Computed values

## cubic Pd2P (Fm-3m, no. 225), (111) facet, 13.0 Å film
DFT-r2SCAN results
work function Φ: 4.36 eV

## cubic RuCuZn2 (Fm-3m, no. 225), (110) facet, 6.2 Å film
DFT-r2SCAN results
work function Φ: 4.83 eV

## tetragonal YZr4N4 (I4/m, no. 87), P_{N} defect, 1 in 16
MACE-MPA-0 (machine-learned potential) results
substitution energy: 1.91 eV

## tetragonal ZrS (P4/nmm, no. 129), Na_{Zr} defect, 1 in 16
DFT-HSE06 results
DOS within ~0.4 eV of E_F: 0.428 states/eV per atom

## Nb8Sn (I4/mmm)
DFT-PBEsol results
lowest zone-centre optic mode frequency (negative when imaginary): 74.69 1/cm

## monoclinic Ba6PtS5 (C2/m, no. 12), (010) facet, 6.7 Å film
DFT-HSE06 results
electron affinity (EA): 2.34 eV

## CaAl2O4 (P21/m), Mo substituting for Ca, 1 in 4
r2SCAN+D3(BJ)-ATM results
calculated widest DOS gap near the Fermi level E_F: 2.255 eV
calculated energy gap between occupied and unoccupied states: 2.255 eV

## tetragonal Ir2AgZn9 (P4/mmm, no. 123), Ni_{Zn} defect (site 1 of 4), 1 in 36
r2SCAN+rVV10 results
remark: doubtful: it includes the strain energy of another functional's geometry
substitution energy: -0.21 eV

## cubic ZrNbCo4 (F-43m, no. 216)
mBEEF results
remark: doubtful: it includes the strain energy of another functional's geometry
formation enthalpy: -0.17 eV/atom

## monoclinic LiYI4 (P2/m, no. 10), 2D sheet, 2 layers
DFT-r2SCAN results
ionization energy: 6.66 eV

## trigonal Hf6GeAs2 (P31m, no. 157), neutral Ge_{As} defect, 27-atom cell, from the pure elements
DFT-HSE06 results
remark: doubtful: it includes the strain energy of another functional's geometry
E_form: 0.36 eV

## Ba4Ag3Cu (Pmm2), neutral Ba vacancy (next to 7 Ag), 32-atom cell
DFT-r2SCAN results
mean outward displacement of first-shell atoms from the defect site: 0.054 Å
maximum atomic displacement in the host lattice: 0.214 Å